Compound & Symmetry & System & Method & Result \\
\hline
cubic Ag1 In1 Sn1 & F$\bar{4}$3m, no. 216 & - & SCAN & density of states within about 0.2 eV of the Fermi level 0.276 states/eV per atom; mean Fermi velocity 10.29 10⁵ m/s \\
NbAlB4 & Pmmm & - & PET-OMat-S (machine-learned potential) & volume 9.0 Å³/atom \\
orthorhombic Co5 Fe1 Mn1 Pt1 & Pmmm, no. 47 & +2% uniaxial strain parallel to [010] & DFT-PBEsol & net moment 1.75 μB/atom \\
MnZnO3 & R32 & - & DFT-HSE06 & net moment 0.00 μB/atom \\